We ran HSE06 + one-dimensional multiphonon theory on a carbon self-interstitial in 3C-SiC (spin magnetic moments of 0 and 1 μB in charge states +2 and +1, respectively) (remark: such values missed their lab check badly, and real capture can be far faster) and found that its hole capture cross section by direct multiphonon emission at 300 K for the defect in charge state +1 is 1.9e-19 cm², its hole capture cross section by direct multiphonon emission at 150 K for the defect in charge state +1 is 3.2e-20 cm², its hole capture cross section by direct multiphonon emission at 450 K for the defect in charge state +1 is 5.2e-19 cm², its hole trapping coefficient at 300 K via direct multiphonon emission, trap charge state +1 prior to capture is 1.6e-12 cm³/s and its Ea(σp) near 300 K, q = +1 before capture is 0.07 eV.

We ran DD-r2SCAN + one-dimensional multiphonon theory with HSE06 coupling on calcium replacing yttrium in cubic Y2O3 (at the Y site with 6 O neighbors (average distance 2.28 Å), spin moment 1 μB in the 0 charge state and 0 μB in the -1 charge state) (remark: the same atoms are lower as another defect; the host also self-traps holes; from an extrapolated curve; near or past the s-wave limit, so it only shows fast capture; such values missed their lab check badly, and real capture can be far faster) and found that its hole capture cross section by direct multiphonon emission at 300 K for the defect in charge state -1 is 2.4e-13 cm².